DFT results

[r2SCAN on HSE06 geometries] cubic diindium trioxide, complex of Hf incorporated on the In sublattice and interstitial F, charge +1, spin 1/2, on the In site with 6 O at a mean 2.19 Å, about C1 symmetry, nucleus: In with 6 O at 2.09 to 2.23 Å, 2.13 Å from the atom with the most spin (remark: a lower, rearranged state exists; the isotropic part lacks core polarization): isotropic part of the ¹¹⁵In hyperfine interaction = -91.7 MHz, axial hyperfine parameter b for indium-115 (with A∥ = a + 2b) = -2.53 MHz
[DD-PBE0 on HSE06 geometries] ZB indium monophosphide, complex of a P-on-In antisite defect and the In vacancy, charge 0, spin 1/2, about Cs symmetry, nucleus: In with 4 P at 2.55 to 2.58 Å, 2.55 Å from the atom with the most spin, mean of 2 alike (remark: a lower, rearranged state exists; the isotropic part lacks core polarization): isotropic part of the ¹¹⁵In hyperfine interaction = -84.9 MHz, axial hyperfine parameter b for indium-115 (with A∥ = a + 2b) = 3.00 MHz
[DD-PBE0 on HSE06 geometries] indium gallium zinc oxide (InGaZnO₄) [P2/m, No. 10], Mn incorporated on the Ga sublattice, Ga and Zn ordered in rows, charge -1, spin 5/2, about Cs symmetry, nucleus: In with 6 O at 2.15 to 2.22 Å, 3.63 Å from the atom with the most spin, mean of 2 alike (remark: the isotropic part lacks core polarization): isotropic part of the ¹¹⁵In hyperfine interaction = 10.1 MHz, axial hyperfine parameter b for indium-115 (with A∥ = a + 2b) = 0.47 MHz